Task: estimate the PBE0-D3(BJ)/SMD//B3LYP-D4 result for the aqueous cleavage of the Si-H bond of SiH(CH3)2-H (a cluster model of hydrogen-rich SiC or SiCO) by HF (3 further explicit waters, etchant at 1 mol/L, direct path with no adduct) (remark: this method missed its lab check).
Answer: free energy of the pre-reaction complex with respect to the isolated reactants at 25 °C 29.0 kJ/mol, activation free energy ΔG‡ for Si–H scission with Si–F bond formation and 4 H transfers at 25 °C (referenced to infinitely separated reactants) 104.7 kJ/mol and relative Gibbs energy of the post-reaction complex (25 °C, separated reactants as zero) -52.3 kJ/mol

Q: What does PBE0-D3(BJ)/SMD//B3LYP-D4 give for the aqueous oxidation of the Ge-Ge bond of GeH-Ge at a corner of a ten-atom cage cut from germanium and capped with H, as on a (111) face (a cluster model of germanium) by H2O2 (3 further explicit waters, etchant at 1 mol/L, one-step oxidation) (remark: this method missed its lab check)?
A: The free energy of the pre-reaction complex with respect to the isolated reactants at 25 °C is 23.7 kJ/mol, the activation Gibbs energy ΔG‡ with respect to separated reactants, 2 Ge–O bonds forming as Ge–Ge and O–O bonds break, with 4 H transfers, 25 °C is 149.3 kJ/mol and the relative Gibbs energy of the post-reaction complex (25 °C, separated reactants as zero) is -301.2 kJ/mol.

Task: estimate the ωB97M-V/C-PCM//B3LYP-D4 result for Si-O bond breaking by H3PO4(aq) in SiO2 modeled as a Si(OH)3-OSiH3 cluster (4 further explicit waters, etchant at 1 mol/L, associative path) (remark: this method missed its lab check).
Answer: free energy of the pre-reaction complex with respect to the isolated reactants at 25 °C 26.2 kJ/mol, ΔG(INT) vs. separated reactants (adduct, 25 °C) 52.7 kJ/mol, ΔG(TS2, Si–O cleavage + H transfer) vs. separated reactants at 25 °C 75.9 kJ/mol and relative Gibbs energy of the post-reaction complex (25 °C, separated reactants as zero) 26.5 kJ/mol

Q: What does ωB97M-V/SMD//B3LYP-D4 give for the aqueous oxidation of the Si-Si bond of SiF3-SiH2BH3⁻ (a cluster model of boron-doped silicon) by peracetic acid (3 further explicit waters, etchant at 1 mol/L, multistep oxidation) (remark: this method missed its lab check)?
A: The free energy of the pre-reaction complex with respect to the isolated reactants at 25 °C is 22.8 kJ/mol, the ΔG(INT) vs. separated reactants (adduct, 25 °C) is 54.1 kJ/mol, the Gibbs energy at 25 °C of the second activated complex (formation of Si–O, scission of Si–Si and O–O, transfer of hydrogen) taking the separated reactants as zero is 71.6 kJ/mol and the relative Gibbs energy of the post-reaction complex (25 °C, separated reactants as zero) is -502.4 kJ/mol.

Q: What does ωB97M-V/C-PCM//B3LYP-D4 give for aqueous acid attack by H3O⁺ on cluster-modeled SiO2 (Si(OSiH3)F2-OSiH3) with hydrolytic Si-O bond rupture (6 further explicit waters, etchant at 1 mol/L, associative path) (remark: this method missed its lab check; probably too high, as the hydronium must stay beside the bond)?
A: The free energy of the pre-reaction complex with respect to the isolated reactants at 25 °C is 39.2 kJ/mol, the first transition-state free energy referenced to the reactants at infinite separation (silicon–oxygen bond formation, 25 °C) is 66.6 kJ/mol, the ΔG of the first intermediate (adduct) vs. separated reactants at 25 °C is 52.4 kJ/mol, the Gibbs energy ΔG of transition state 2 (transfer of hydrogen) relative to the infinitely separated reactants at 25 °C is 72.8 kJ/mol, the G(INT2, adduct) − G(separated reactants) at 25 °C is 69.9 kJ/mol and the free energy of the H-transfer transition state TS3 relative to the isolated reactants at 25 °C is 70.1 kJ/mol.

Task: estimate the ωB97M-V/SMD//B3LYP-D4 result for Al–N bond cleavage in Al(NH2)2(NH3)-NHAl(NH2)2(NH3) (a cluster model of AlN) by F⁻ in aqueous solution (3 further explicit waters, etchant at 1 mol/L, a path on which the metal first binds the new group) (remark: this method missed its lab check; includes the metal's uptake of water; the metal may hold too few waters; forms with a further bridge, which can be much lower, were left out).
Answer: free energy of the pre-reaction complex with respect to the isolated reactants at 25 °C -124.4 kJ/mol, first transition-state free energy referenced to the reactants at infinite separation (aluminum–fluorine bond formation, 25 °C) -61.1 kJ/mol, G_rel of the 1st intermediate (intact bond, new metal-bound group other than H2O, T = 25 °C, referenced to separated reactants) -122.7 kJ/mol, Gibbs energy ΔG of transition state 2 (transfer of hydrogen) relative to the infinitely separated reactants at 25 °C -86.7 kJ/mol, G_rel of intermediate 2 after coordination of a new non-water ligand to the metal and before bond cleavage (25 °C, reference: separated reactants) -104.1 kJ/mol and Gibbs free energy of TS3 (Al-N bond cleavage) relative to the separated reactants at 25 °C -80.0 kJ/mol

Q: What does ωB97M-V/SMD//B3LYP-D4 give for aqueous acid attack by H3O⁺ on cluster-modeled CdS (Cd(OH)(H2O)2-SH) with hydrolytic Cd-S bond rupture (3 further explicit waters, etchant at 1 mol/L, hydrolysis) (remark: this method missed its lab check; includes the metal's uptake of water; the metal may hold too few waters)?
A: The free energy of the pre-reaction complex with respect to the isolated reactants at 25 °C is -51.7 kJ/mol, the Gibbs energy of the transition state relative to the separated reactants (2 Cd-O bonds form and Cd-S breaks, 25 °C) is 1.5 kJ/mol and the relative Gibbs energy of the post-reaction complex (25 °C, separated reactants as zero) is -11.0 kJ/mol.

Q: What does LC-ωPBE-D3(BJ)/SMD//B3LYP-D4 give for the aqueous Si(OSiH3)2(OH)-NHSiH3 + HF reaction (Si–N cleavage, silicon oxynitride cluster model) (3 further explicit waters, etchant at 1 mol/L, associative path) (remark: this method missed its lab check)?
A: The free energy of the pre-reaction complex with respect to the isolated reactants at 25 °C is 19.6 kJ/mol.

Q: What does PBE0-D3(BJ)/SMD//B3LYP-D4 give for the aqueous cleavage of the Ge-H bond of GeH2(SiH3)-H (a cluster model of SiGe) by acid hydrolysis with H3O⁺ (3 further explicit waters, etchant at 1 mol/L, direct path with no adduct) (remark: this method missed its lab check)?
A: The free energy of the pre-reaction complex with respect to the isolated reactants at 25 °C is 31.1 kJ/mol, the activation free energy ΔG‡ for Ge–H scission with Ge–O bond formation and 2 H transfers at 25 °C (referenced to infinitely separated reactants) is 143.4 kJ/mol and the relative Gibbs energy of the post-reaction complex (25 °C, separated reactants as zero) is 35.0 kJ/mol.

Task: estimate the DLPNO-CCSD(T)/CBS//B3LYP-D4 plus ωB97M-V/SMD solvation result for the aqueous cleavage of the Si-Si bond of Si(OH)3-SiH2CH3 (a cluster model of carbon-doped silicon) by HF (3 further explicit waters, etchant at 1 mol/L, associative path) (remark: this method missed its lab check).
Answer: free energy of the pre-reaction complex with respect to the isolated reactants at 25 °C 25.5 kJ/mol, first transition-state free energy referenced to the reactants at infinite separation (silicon–fluorine bond formation, 25 °C) 64.8 kJ/mol, ΔG(INT) vs. separated reactants (adduct, 25 °C) 60.8 kJ/mol, second transition-state free energy at 25 °C for silicon–silicon bond cleavage with 3 hydrogen transfers, referenced to infinitely separated reactants 112.5 kJ/mol and relative Gibbs energy of the post-reaction complex (25 °C, separated reactants as zero) -118.2 kJ/mol

Q: What does ωB97M-V/SMD//B3LYP-D4 give for the aqueous-phase oxidation of Ge(OH)F2-SiH3 (a model cluster for SiGe) with H2O2 at the Ge-Si bond (3 further explicit waters, etchant at 1 mol/L, multistep oxidation) (remark: this method missed its lab check)?
A: The free energy of the pre-reaction complex with respect to the isolated reactants at 25 °C is 17.7 kJ/mol, the Gibbs energy of the first intermediate relative to the separated reactants (with the bond broken and nothing in its place, 25 °C) is -29.7 kJ/mol, the G_IM2 − ΣG(isolated reactants) at 25 °C (bond-cleaved intermediate with the vacated site unoccupied) is -46.0 kJ/mol, the Gibbs energy of the third transition state relative to the separated reactants (Si-O forms, Si-O breaks and 2 H transfers, 25 °C) is 19.4 kJ/mol, the Gibbs free energy of INT3 relative to the free reactants at 25 °C (bond broken, nothing put in its place) is -37.6 kJ/mol and the ΔG‡ of TS4 measured from the separated reactants at 25 °C (step with 2 H transfers) is -32.6 kJ/mol.

Task: estimate the LC-ωPBE-D3(BJ)/SMD//B3LYP-D4 result for Ge–H oxidation in GeH(SiH3)2–H (SiGe cluster model) by H2SO5(aq) (3 further explicit waters, etchant at 1 mol/L, its parts already together, one-step oxidation) (remark: this method missed its lab check).
Answer: free energy of the pre-reaction complex with respect to the isolated reactants at 25 °C 31.6 kJ/mol, ΔG‡ (separated-reactant reference), Ge-O and H-O formation with Ge-H and O-O rupture and H transfer, 25 °C 146.1 kJ/mol and relative Gibbs energy of the post-reaction complex (25 °C, separated reactants as zero) -358.7 kJ/mol

Task: estimate the LC-ωPBE-D3(BJ)/SMD//B3LYP-D4 result for Ti-O bond breaking by HF(aq) in TiO2 modeled as a Ti(OH)3-OTi(OH)3 cluster (3 further explicit waters, etchant at 1 mol/L, a path on which the metal first binds the new group) (remark: this method missed its lab check; includes the metal's uptake of water; the metal may hold too few waters; forms with a further bridge, which can be much lower, were left out).
Answer: free energy of the pre-reaction complex with respect to the isolated reactants at 25 °C -2.9 kJ/mol, Gibbs energy of activation for TS1 measured from the separated reactants (Ti-F formation and H transfer, 25 °C) 12.5 kJ/mol, ΔG(separated reactants → intermediate) at 25 °C, with the bond still intact and a new ligand other than water on the metal -33.4 kJ/mol, Gibbs free energy change ΔG on going from the separated reactants to the second TS (Ti–O scission) at 25 °C 3.9 kJ/mol and relative Gibbs energy of the post-reaction complex (25 °C, separated reactants as zero) 0.3 kJ/mol

Q: What does ωB97M-V/SMD//B3LYP-D4 give for Si-H scission in the SiGe cluster model SiH2(GeH3)-H by HF in the presence of H3O⁺ in water (3 further explicit waters, etchant at 1 mol/L, its parts already together, direct path with no adduct) (remark: this method missed its lab check)?
A: The free energy of the pre-reaction complex with respect to the isolated reactants at 25 °C is 30.6 kJ/mol, the activation free energy ΔG‡ for Si–H scission with Si–F bond formation and 3 H transfers at 25 °C (referenced to infinitely separated reactants) is 97.9 kJ/mol and the relative Gibbs energy of the post-reaction complex (25 °C, separated reactants as zero) is -48.0 kJ/mol.

Q: What does PBE0-D3(BJ)/SMD//B3LYP-D4 give for wet-chemical Ge-Si bond oxidation in SiGe (GeH3-SiH3 cluster) by aqueous H2O2 containing NH3 (3 further explicit waters, etchant at 1 mol/L, its parts already together, multistep oxidation) (remark: this method missed its lab check)?
A: The free energy of the pre-reaction complex with respect to the isolated reactants at 25 °C is 27.3 kJ/mol, the first transition-state free energy referenced to the reactants at infinite separation (silicon–oxygen bond formation, 25 °C) is 60.0 kJ/mol, the Gibbs free energy of the intermediate (bond intact) relative to the separated reactants at 25 °C is 55.8 kJ/mol, the Gibbs energy of the second transition state relative to the separated reactants (Ge-O forms, Ge-Si breaks, O-O breaks and H transfer, 25 °C) is 73.8 kJ/mol and the relative Gibbs energy of the post-reaction complex (25 °C, separated reactants as zero) is -384.5 kJ/mol.

Q: What does r2SCAN-D4/SMD//B3LYP-D4 give for the aqueous cleavage of the Si-H bond of SiH2(CH3)-H (a cluster model of hydrogen-rich SiC or SiCO) by HF (3 further explicit waters, etchant at 1 mol/L, direct path with no adduct) (remark: this method missed its lab check)?
A: The free energy of the pre-reaction complex with respect to the isolated reactants at 25 °C is 24.7 kJ/mol, the activation free energy ΔG‡ for Si–H scission with Si–F bond formation and 4 H transfers at 25 °C (referenced to infinitely separated reactants) is 85.8 kJ/mol and the relative Gibbs energy of the post-reaction complex (25 °C, separated reactants as zero) is -53.4 kJ/mol.